Q: What does PBEsol on rescaled r2SCAN geometries give for a single F atom inserted into amorphous Hf41Si11N48 (in equilibrium with ideal F2(g), most favorable site 50% filled, mean across cells) (remark: not checked against measurements; a most stable site has a host atom moved to another place, and a lower one may have been missed; a learned potential made the glass)?
A: The log10 of the gas pressure in bar at 25 °C is -156.8, the log10 of the gas pressure in bar at 100 °C is -123.7 and the log10 of the gas pressure in bar at 400 °C is -65.0.

Q: What does PBEsol on rescaled r2SCAN geometries give for a single N atom inserted into amorphous W64B20N16 (in equilibrium with ideal N2(g), most favorable site 50% filled, mean across cells) (remark: not checked against measurements; a site's energy may be too low, if the glass itself settled; a most stable site has a host atom moved to another place, and a lower one may have been missed; a cell of the glass isn't fully settled; a learned potential made the glass)?
A: The log10 of the gas pressure in bar at 25 °C is -40.5, the log10 of the gas pressure in bar at 100 °C is -30.5 and the log10 of the gas pressure in bar at 400 °C is -12.9.

Task: estimate the r²SCAN result for an extra S atom in amorphous Ta36Si14N50 (mean over cells, most stable site half filled in equilibrium with ideal triplet S2 gas) (remark: not checked against measurements; a most stable site has a host atom moved to another place, and a lower one may have been missed; a cell of the glass isn't fully settled; a learned potential made the glass).
Answer: log10 of the gas pressure in bar at 25 °C -50.3, log10 of the gas pressure in bar at 100 °C -38.2 and log10 of the gas pressure in bar at 400 °C -16.7

Task: estimate the PBEsol on rescaled r2SCAN geometries result for a single F atom inserted into amorphous Ti47N33O20 (in equilibrium with ideal F2(g), most favorable site 50% filled, mean across cells) (remark: not checked against measurements; a site's energy may be too low, if the glass itself settled; a most stable site has a host atom moved to another place, and a lower one may have been missed; the glass itself settled at a site, which makes this unsure; a cell of the glass isn't fully settled; a learned potential made the glass).
Answer: log10 of the gas pressure in bar at 25 °C -151.5, log10 of the gas pressure in bar at 100 °C -119.4 and log10 of the gas pressure in bar at 400 °C -62.5